{"formula": "gas-phase reaction e + GaF(OH)2 → Ga(OH)2 + F⁺ + 2e", "xc": "B2GP-PLYP-D3(BJ)//ωB97X-D3(BJ)", "remark": "not checked against measurements", "thermodynamic energy threshold E_thr at 0 K [eV]": 22.72}
{"formula": "dissociative electron attachment to gas-phase TaF(OH) yielding Ta(OH)⁻ + F", "xc": "B2GP-PLYP-D3(BJ)//ωB97X-D3(BJ)", "remark": "not checked against measurements; a ground state's spin is unsure", "thermodynamic energy threshold E_thr at 0 K [eV]": 6.31}
{"formula": "reaction SF2Cl(g) + e⁻ → SF2⁺(g) + Cl⁻(g) + e⁻", "xc": "CCSD(T)//ωB97X-D3(BJ)", "remark": "not checked against measurements", "thermodynamic energy threshold E_thr at 0 K [eV]": 7.46}
{"formula": "gas-phase dissociative electron attachment e⁻ + ZnMe(SiMe3) → ZnMe⁻ + SiMe3", "xc": "B2GP-PLYP-D3(BJ)//ωB97X-D3(BJ)", "remark": "not checked against measurements", "thermodynamic energy threshold E_thr at 0 K [eV]": 2.10}